We ran DFT-r2SCAN on rhombohedral Cs13S2 in No. 148 and found that its V/N is 90.0 Å³ per atom.